First-principles data

AuInSr4 (No. 62) by r²SCAN -> net μ_spin (SOC) 0.44 μB per formula unit
AlBa2Sn4Zn3 (No. 115) by r²SCAN -> electric field gradient Vzz at Ba 2.99 ×10²¹ V/m², Ba-site field-gradient asymmetry parameter 0.33, magnitude of the Ba quadrupole coupling constant 17.1 MHz, maximum barium nuclear quadrupole resonance (NQR) frequency 8.68 MHz, electric field gradient Vzz at Al -1.31 ×10²¹ V/m², Al-site field-gradient asymmetry parameter 0.00
AgFO4 (No. 12) by r2SCAN+rVV10 -> shortest O–O bond length 1.21 angstrom, Ag–F nearest-neighbor distance 2.06 angstrom
Au3Ge4IrSr2 (No. 115) by r²SCAN -> unscreened Drude plasma energy 4.86 eV, lowest bare plasma energy over all polarisations 2.90 eV, lowest plasmon energy 13.49 eV, plasmonic figure of merit −ε′/ε″ at 633 nm 0.62, total solar absorptance of an opaque surface 38 %, daylight transmittance of a 10 nm film 41 %